r²SCAN gives a Zn atom (bonded to 4 O; 3.62 Å from the defect) at an O vacancy (charge 0; the missing O was bonded to 1 In, 1 Ga and 2 Zn; nearest metals Ga at 1.5 Å, Zn at 1.5 Å, In at 2.2 Å, Zn at 2.5 Å and Zn at 3.6 Å) in amorphous InGaZnO4 (cooled at 3 K/ps) (remark: such values missed their lab check; a learned potential made the glass) a C_Q(⁶⁷Zn) of 30.8 MHz and an electric-field-gradient (EFG) asymmetry η of 0.59.
r²SCAN gives a Zn atom (bonded to 5 O; 2.36 Å from the defect) at interstitial H (charge -1; as a hydroxyl; nearest metals Zn at 2.4 Å, In at 2.6 Å, In at 2.6 Å, In at 3.0 Å and In at 3.0 Å) in amorphous In-Ga-Zn oxide (In:Ga:Zn = 4:2:3) (remark: such values missed their lab check; a learned potential made the glass; it may ionize in a larger cell; metals trap two of the electrons, and in HSE06 such forms are almost never as stable as charge +1; includes a lasting rearrangement of the glass) a C_Q(⁶⁷Zn) of -10.7 MHz and an electric-field-gradient (EFG) asymmetry η of 0.85.
r2SCAN with semicore states gives a Zn atom (bonded to 4 O at 1.92 to 2.13 Å) in amorphous In-Zn-O with In:Zn = 1:3 (non-defective cell, melt-quench realization 1) (remark: such values missed their lab check; a learned potential made the glass; the sign means little, as η is near 1) a C_Q(⁶⁷Zn) of 35.3 MHz.
r²SCAN gives a Zn atom (bonded to 5 O; 2.62 Å from the defect) at interstitial H (charge -1; as a hydroxyl; nearest metals Zn at 2.3 Å, Zn at 2.6 Å, Zn at 2.6 Å, In at 2.7 Å and Ga at 3.0 Å) in amorphous In-Ga-Zn oxide (In:Ga:Zn = 5:1:3) (remark: such values missed their lab check; a learned potential made the glass; it may ionize in a larger cell; metals trap two of the electrons, and in HSE06 such forms are almost never as stable as charge +1) a C_Q(⁶⁷Zn) of 15.8 MHz and an electric-field-gradient (EFG) asymmetry η of 0.39.
r²SCAN gives a Zn atom (neighbours O at 1.94, 1.94 and 1.96 Å; H at 1.74 Å; nearest metal Zn at 3.14 Å; 1.74 Å from the defect) at an O vacancy holding one H (charge +1; as H on metal; the missing O was bonded to 1 In, 2 Ga and 1 Zn; nearest metals Zn at 1.9 Å, In at 2.0 Å, Ga at 2.4 Å, Ga at 2.9 Å and Ga at 3.2 Å) in amorphous 1:2:1 indium-gallium-zinc oxide (remark: such values missed their lab check; a learned potential made the glass; includes a lasting rearrangement of the glass) a C_Q(⁶⁷Zn) of 17.9 MHz and an electric-field-gradient (EFG) asymmetry η of 0.46.
r2SCAN with semicore states predicts that a Zn atom (bonded to 4 O at 1.97 to 2.05 Å) in amorphous 3:1:1 indium-gallium-zinc oxide (non-defective cell, melt-quench realization 3) (remark: such values missed their lab check; a learned potential made the glass) has a C_Q(⁶⁷Zn) of -10.8 MHz.
HSE06 on r2SCAN geometries gives a Zn atom (bonded to 4 O at 1.90 to 2.02 Å) in amorphous Ga-Zn-O with Ga:Zn = 1:5 (non-defective cell, melt-quench realization 2) (remark: such values missed their lab check; a learned potential made the glass) a C_Q(⁶⁷Zn) of -13.8 MHz.
r²SCAN predicts that a Zn atom (bonded to 4 O at 1.95 to 2.04 Å) (the higher in coupling of 2 such) in amorphous In-Zn-O with In:Zn = 1:1 (non-defective cell, melt-quench realization 1) (remark: such values missed their lab check; a learned potential made the glass) has a C_Q(⁶⁷Zn) of 25.4 MHz and an electric-field-gradient (EFG) asymmetry η of 0.34.
HSE06 on r2SCAN geometries predicts that a Zn atom (bonded to 4 O; 2.62 Å from the defect) at an O vacancy (charge +2; the missing O was bonded to 1 Ga and 2 Zn; nearest metals Zn at 2.4 Å, Zn at 2.6 Å, Ga at 2.8 Å, Ga at 3.4 Å and Ga at 3.4 Å) in amorphous 1:3:2 indium-gallium-zinc oxide (remark: such values missed their lab check; a learned potential made the glass) has a C_Q(⁶⁷Zn) of -33.4 MHz.
r²SCAN predicts that a Zn atom (bonded to 4 O at 1.89 to 2.02 Å) in amorphous 1:1:4 indium-gallium-zinc oxide (non-defective cell, melt-quench realization 1) (remark: such values missed their lab check; a learned potential made the glass) has a C_Q(⁶⁷Zn) of -17.4 MHz and an electric-field-gradient (EFG) asymmetry η of 0.71.
HSE06 on r2SCAN geometries predicts that a Zn atom (bonded to 4 O; 3.34 Å from the defect) at an O vacancy holding one H (charge -1; as H on metal; the missing O was bonded to 1 In, 1 Ga and 2 Zn; nearest metals Zn at 1.9 Å, Ga at 1.9 Å, In at 2.2 Å, Zn at 2.3 Å and Zn at 3.4 Å) in amorphous 5:1:6 indium-gallium-zinc oxide (remark: such values missed their lab check; a learned potential made the glass; it may ionize in a larger cell; metals trap two of the electrons, and in HSE06 such forms are almost never as stable as charge +1) has a C_Q(⁶⁷Zn) of 36.7 MHz.